Simulation summary

[r2SCAN+rVV10] K₆Ti₂O₇ (P2₁/c, monoclinic): net magnetic moment μ = 0.00 μB/atom
[r2SCAN meta-GGA] AgTe₂ (Pa3̄, cubic): decomposition energy ΔE_d (compound minus competing phases) = 16 meV/atom, D(E_F) = 0.59 per eV per atom
[r2SCAN meta-GGA] Nb₂BeBP (Pmm2, orthorhombic): theoretical E_g = 0.00 eV
[r2SCAN meta-GGA] Zn₄In₂O₇ (P6₃/mmc, hexagonal) (remark: or more): largest principal effective mass of holes = 50 m_e